Calculated properties

| Compound | System | Method | Remark | Calculated VBM–CBM gap [eV] |
|---|---|---|---|---|
| orthorhombic antipolar polymorph of Hf0.5Zr0.5O2 with Pbca symmetry | clamped to the polar phase's (001) plane at 0% biaxial strain, in its own lowest orientation, one quasi-random Hf16Zr16O64 cell | HSE06 on r2SCAN+rVV10 geometries | not checked against measurements | 5.68 |